Simulation summary

a free-standing (010) film of 6 cation layers cut from monoclinic (P21/c) HfO2 (with 1 NH3 taken up on each face per 26 Å² cell) was studied in r2SCAN+rVV10 (remark: not checked against measurements; sensitive to the arrangement of H; the k-mesh can miss a band edge), where its electron affinity (from the bulk band edge, mean of both faces) equals 2.10 eV.

Within HSE06 on r2SCAN+rVV10 geometries, a free-standing (011) slab of monoclinic (P21/c) ZrO$_{2}$ with 8 cation layers (each face with 1 extra O in peroxide form per 38 Å² surface cell) (remark: not checked against measurements; the k-mesh can miss a band edge) is found to have an electron affinity (from the bulk band edge, mean of both faces) of 2.75 eV.

Within r2SCAN+rVV10, a free-standing (001) slab of monoclinic (P21/c) Hf$_{0.5}$Zr$_{0.5}$O$_{2}$ with 8 cation layers (Hf planes alternating with Zr planes, no capping or adsorbates) (remark: not checked against measurements; the k-mesh can miss a band edge) is found to have an electron affinity (from the bulk band edge, face with the higher vacuum level) of 3.43 eV and an electron affinity (from the bulk band edge, face with the lower vacuum level) of 3.26 eV.